We ran LAK on Ag2ZnSiSSe3 (Cm) (-1.2% biaxial strain in the (001) plane) and found that its calculated lowest direct bandgap is 1.728 eV.